Computed values

Within optB88-vdW, SrCaTi2O6 in I-42m (-4.5% biaxial strain in the (001) plane) is found to have a volume of 11 Å³ per atom.

In experiments on Al (Fm-3m), the bulk modulus is 76 GPa (fcc). Within CHGNet 0.3.0 (machine-learned potential), Al in Fm-3m is found to have a bulk modulus of 51 GPa.

Within r²SCAN+D3(BJ), TaMo3S7Te in Cm ((100) in-plane biaxial strain of -1.5%) is found to have a lattice constant a of 25.81 Å, a lattice constant b of 3.209 Å, a lattice constant c of 5.548 Å, a density of 6.072 g/cm³, a mean distance to the nearest neighbour of 2.427 Å and a shortest distance from S to its first shell of neighbours of 2.386 Å.

In4BAl3N8 in Cm was studied in DFT (PBE), where its mean electron mass equals 0.15 electron masses.